Crystal; Space group; Method; Result
monoclinic Na2CeUCl8 (sodium cerium uranium chloride); P2/m, No. 10; r²SCAN+U; formation energy -2.31 eV per atom
rhombohedral Y8As3Te4Se; R-3m, No. 166; r²SCAN+rVV10; "interband ε2 (3 eV) 5.4; interband ε2 (5 eV) 9.7"
orthorhombic intermetallic Co2Pd; Pnma, No. 62; DFT (r2SCAN); site moments (Pd) 0.32 μB
rhombohedral Cs2NaIrF6 (cesium sodium iridium fluoride); R-3m, No. 166; r²SCAN shifted to the HSE06 gap; "onset of direct absorption at 1 per μm 4.87 eV; calculated onset above band gap 0.12 eV; onset of direct absorption at 10 per μm 8.70 eV; direct absorption at 589 nm 0.00 per μm; efficiency of an ideal solar cell 0.5 μm thick by direct absorption 0.0 %"
monoclinic AgS2 (silver sulfide); Cc, No. 9; DFT (r2SCAN); "nearest neighbours (S–S) 2.04 Å; nearest neighbours (Ag–S) 2.49 Å"
tetragonal Li2AgAuI4 (lithium silver gold iodide); I-42m, No. 121; hybrid DFT (HSE06); calculated band gap 2.95 eV
orthorhombic LaTiS3 (lanthanum titanium sulfide); Pnma, No. 62; DFT (r2SCAN); "mean Bader basin volume (La) 19.9 Å³; mean Bader basin volume (Ti) 9.7 Å³; mean Bader basin volume (S) 24.1 Å³"
orthorhombic intermetallic MgGaAl14; Amm2, No. 38; DFT (r2SCAN); "mean Bader charge (Mg) 1.56 e; mean Bader charge (Ga) -0.99 e; mean Bader charge (Al) -0.04 e"
monoclinic Pb3CdI2Cl6; C2/m, No. 12; r²SCAN+rVV10; formation energy -1.19 eV per atom
orthorhombic La3Pd2Zn2Ge4 (lanthanum palladium zinc germanide); Immm, No. 71; DFT (r2SCAN); "mean Bader charge (La) 1.58 e; mean Bader charge (Pd) -0.93 e; mean Bader charge (Zn) 0.07 e; mean Bader charge (Ge) -0.76 e"
rhombohedral intermetallic BaPd2AgIn4; R-3m, No. 166; DFT (r2SCAN); "mean Bader charge (Ba) 1.24 e; mean Bader charge (Pd) -0.80 e; mean Bader charge (Ag) -0.24 e; mean Bader charge (In) 0.15 e"
tetragonal intermetallic Mn3Ni4Al; I4/mmm, No. 139; DFT (r2SCAN); calculated band gap 0.00 eV